DFT results

hexagonal SiSbAsO7 (P63, #173), biaxially strained by +1.6% in the (11-20) plane
functional: GGA-PBE
electron effective mass: 0.50 electron masses

NaSb2NbO6 (P4mm)
functional: r2SCAN+rVV10
electron effective mass: 0.57 electron masses

rhombohedral YScAl2N4 (R-3m, #166)
functional: GGA-PBEsol
electron effective mass: 0.33 electron masses

BaSrZr2O6 (Amm2), -0.75% uniaxial strain along [010]
functional: GGA-PBEsol
electron effective mass: 0.51 electron masses

ScTaO4 (P-4m2)
functional: GGA-PBE
remark: doubtful
electron effective mass: 0.69 electron masses

Cs2SnBrClI4 (I4mm)
functional: MS2
electron effective mass: 0.36 electron masses

orthorhombic ordered Ge0.5Si0.5O2 (Imm2, #44)
functional: TPSS
electron effective mass: 0.63 electron masses

rhombohedral ordered Cd0.5Mg0.5CS3 (R-3, #148), +1% equibiaxial strain in (0001), other strain components zero
functional: revTPSS
electron effective mass: 0.52 electron masses